Calculated properties

With HSE06, we obtain for Ni2YGe (10-10) (P63/mmc, No. 194) (10.5 Å film) a calculated E_g of 0.00 eV.